cyclo[C(CH₂)CHCHCHCH](ads) on Ir(111) | rev-vdW-DF2 | shortest adsorbate-to-substrate C–Ir bond distance: 2.13 Å | length of the longest C-C bond within the adsorbed species: 1.49 Å
CCCH₂CCHCHCHCH ring adsorbed on Al/Ir-terminated IrAl(110) | rev-vdW-DF2 | shortest adsorbate-to-substrate C–Ir bond distance: 1.98 Å | shortest adsorbate-to-substrate C–Al bond distance: 2.13 Å | length of the longest C-C bond within the adsorbed species: 1.55 Å